r2SCAN meta-GGA gives a (001) film of CuAg₄ (thickness ≈ 9 Å, indexed as {111} in the underlying cubic cell, Li substituted for the outermost Ag) a work function of 3.5 eV.
v2-sregTM predicts that a (001) slab of MoMg₃N₃ [Cmcm] (11.1-Å-thick slab) has a work function of 3.4 eV.
r²SCAN+rVV10 predicts that a (11-20) slab of Bi₂AgNi [P-3m1] (12.9-Å-thick slab) has a work function of 4.4 eV.
r2SCAN meta-GGA predicts that a (100) slab of Ca₄Sr₈Ba [I4/m] (14.8-Å-thick slab) has a work function of 2.6 eV.